alpha-LiNH2 by DFT (r2SCAN) (remark: signs depend on the cell's orientation) => nonlinear optical coefficient d14 -0.35 pm/V, nonlinear optical coefficient d31 0.15 pm/V